compound & space group & method & photon energy of the lowest singlet exciton, which lies its binding energy below the least direct gap in HSE06 [eV] \\
\hline
CsLiTeO$_{3}$ & R3m, No. 160 & derived from HSE06 and from the Bethe-Salpeter equation (on r²SCAN's bands) & 3.43 \\